Simulation summary

At the DD-RSH-CAM level, a substitutional Zr impurity at the B site in zinc-blende boron phosphide [No. 216] (remark: this method missed its lab check on levels) shows a zero-phonon line (ZPL) for hole capture at q = 0 of 1.62 eV.
At the r²SCAN with HSE06 band edges level, F at an interstitial site in silicon carbodiimide nitride [No. 41] (remark: a lower state may be missing; the guest may have taken a host atom's site) shows a zero-phonon energy for electron capture at a centre of charge 0 of 4.20 eV, a Franck–Condon relaxation energy on electron trapping by the 0 charge state of 1.34 eV and a luminescence band width at 300 K for capture of an electron by the defect with charge 0 of 0.79 eV.
At the r²SCAN with HSE06 band edges level, P on O's site in YAG (Y3Al5O12) [Ia-3d] (remark: this method missed its lab check on levels) shows a zero-phonon line (ZPL) for hole capture at q = -1 of 3.89 eV, a Franck–Condon shift for hole capture at charge -1 of 0.97 eV, an average phonon energy for hole capture in charge state -1 of 68 meV, a HR factor S, lower limit (h⁺ capture, charge state -1) of 14.4, a ΔEb (classical, nonradiative hole capture, q = -1) of 2.18 eV and a free-to-bound emission linewidth at 300 K (hole capture in charge state -1) of 0.65 eV.
At the DFT-HSE06 level, W at an interstitial site in carbon [No. 227] (remark: a lower state may be missing; not converged with the cell's size; this method missed its lab check on levels) shows a zero-phonon energy for electron capture at a centre of charge +1 of 4.42 eV, a Franck–Condon relaxation energy on electron trapping by the +1 charge state of 0.43 eV, an average phonon energy ⟨ħω⟩ for electron trapping at a defect of charge +1 of 101 meV, a Huang–Rhys factor (lower bound) for electron capture in the +1 charge state of 4.2, a classical NMP barrier (e⁻ capture, initial charge state +1) of 9.31 eV and a photoluminescence peak energy for radiative recombination of a conduction-band electron with the defect in charge state +1 of 3.99 eV.